First-principles data

PBE+D3(BJ) run on TiS2 [P-3m1], sheet, 5 layers finished: workfunction = 5.82 eV